First-principles data

[r2SCAN, with faces that a learned potential relaxed and DFT didn't] tetragonal Ru3GdNaSi3 [P4/nmm, #129]: formation energy of a 5 nm particle, from slabs that a learned potential relaxed and DFT didn't = -0.558 eV per atom
[r2SCAN, with faces that a learned potential relaxed and DFT didn't] cubic Ni2Zr4N [Fd-3m, #227]: formation energy of a 5 nm particle, from slabs that a learned potential relaxed and DFT didn't = -0.553 eV per atom
[r2SCAN+rVV10, with faces that a learned potential relaxed and DFT didn't] monoclinic IrSr3O6 [P21/c, #14]: formation energy of a 5 nm particle, from slabs that a learned potential relaxed and DFT didn't = -2.212 eV per atom
[r2SCAN+rVV10, with faces that a learned potential relaxed and DFT didn't] tetragonal GaLaSi [I41md, #109]: formation energy of a 5 nm particle, from slabs that a learned potential relaxed and DFT didn't = -0.621 eV per atom
[r2SCAN+rVV10, with faces that a learned potential relaxed and DFT didn't] tetragonal BiTa2Hf [P4/nmm, #129]: formation energy of a 5 nm particle, from slabs that a learned potential relaxed and DFT didn't = 0.128 eV per atom
[PBEsol, with faces that a learned potential relaxed and DFT didn't] WC-type RuB, face: (0 0 1): formation energy of a 5 nm particle, from slabs that a learned potential relaxed and DFT didn't = -0.088 eV per atom
[r2SCAN, with faces that a learned potential relaxed and DFT didn't] tetragonal V5B2HSe [I4/mcm, #140], face: (0 0 1): formation energy of a 5 nm particle, from slabs that a learned potential relaxed and DFT didn't = -0.452 eV per atom
[r2SCAN+rVV10, with faces that a learned potential relaxed and DFT didn't] tetragonal Sn2Al3RbAs6 [I-4m2, #119]: formation energy of a 5 nm particle, from slabs that a learned potential relaxed and DFT didn't = -0.270 eV per atom
[r2SCAN, with faces that a learned potential relaxed and DFT didn't] triclinic Eu2B2O5 [P-1, #2]: formation energy of a 5 nm particle, from slabs that a learned potential relaxed and DFT didn't = -2.878 eV per atom
[r2SCAN, with faces that a learned potential relaxed and DFT didn't] monoclinic RhCaO3 [P21/m, #11]: formation energy of a 5 nm particle, from slabs that a learned potential relaxed and DFT didn't = -1.782 eV per atom
[PBEsol, with faces that a learned potential relaxed and DFT didn't] monoclinic Ir9Si10 [P21/m, #11]: formation energy of a 5 nm particle, from slabs that a learned potential relaxed and DFT didn't = -0.416 eV per atom
[r2SCAN+rVV10, with faces that a learned potential relaxed and DFT didn't] Cs2Ge3Te4 [P-3]: formation energy of a 5 nm particle, from slabs that a learned potential relaxed and DFT didn't = -0.379 eV per atom
[r2SCAN, with faces that a learned potential relaxed and DFT didn't] monoclinic Ge9O17 [P21, #4]: formation energy of a 5 nm particle, from slabs that a learned potential relaxed and DFT didn't = -1.660 eV per atom
[r2SCAN+rVV10, with faces that a learned potential relaxed and DFT didn't] Al2SnS4 [P43212]: formation energy of a 5 nm particle, from slabs that a learned potential relaxed and DFT didn't = -0.928 eV per atom
[PBEsol, with faces that a learned potential relaxed and DFT didn't] LaDyO3 [Pnma]: formation energy of a 5 nm particle, from slabs that a learned potential relaxed and DFT didn't = -3.382 eV per atom
[r2SCAN+rVV10, with faces that a learned potential relaxed and DFT didn't] tetragonal SnPBr [P41, #76]: formation energy of a 5 nm particle, from slabs that a learned potential relaxed and DFT didn't = -0.321 eV per atom
[r2SCAN, with faces that a learned potential relaxed and DFT didn't] Ti13O15 [Pm-3n]: formation energy of a 5 nm particle, from slabs that a learned potential relaxed and DFT didn't = -2.715 eV per atom
[r2SCAN, with faces that a learned potential relaxed and DFT didn't] tetragonal Al2TeO6 [P42/mnm, #136], face: (0 0 1): formation energy of a 5 nm particle, from slabs that a learned potential relaxed and DFT didn't = -2.238 eV per atom
[r2SCAN, with faces that a learned potential relaxed and DFT didn't] cubic Co2Zr4N [Fd-3m, #227]: formation energy of a 5 nm particle, from slabs that a learned potential relaxed and DFT didn't = -0.430 eV per atom
[r2SCAN+rVV10, with faces that a learned potential relaxed and DFT didn't] A-type Gd2O3, face: (0 0 1): formation energy of a 5 nm particle, from slabs that a learned potential relaxed and DFT didn't = -3.637 eV per atom
[r2SCAN+rVV10, with faces that a learned potential relaxed and DFT didn't] tetragonal LaCaAsTe [P4/mmm, #123], face: (0 0 1): formation energy of a 5 nm particle, from slabs that a learned potential relaxed and DFT didn't = -1.641 eV per atom
[r2SCAN, with faces that a learned potential relaxed and DFT didn't] orthorhombic AlO2H [Pnma, #62]: formation energy of a 5 nm particle, from slabs that a learned potential relaxed and DFT didn't = -2.399 eV per atom
[r2SCAN, with faces that a learned potential relaxed and DFT didn't] tetragonal GaSi2P3 [P4/m, #83]: formation energy of a 5 nm particle, from slabs that a learned potential relaxed and DFT didn't = -0.046 eV per atom
[r2SCAN+rVV10, with faces that a learned potential relaxed and DFT didn't] CaHgSn2P2 [P-3m1], face: (0 0 1): formation energy of a 5 nm particle, from slabs that a learned potential relaxed and DFT didn't = -0.384 eV per atom